First-principles data

| compound | symmetry | system | functional | (0/-) charge transition level above the VBM [eV] | (0/-) charge transition level below the CBM [eV] |
|---|---|---|---|---|---|
| platinum(IV) sulfide | #166 | S-site N | DFT-HSE06 | 1.41 | 0.35 |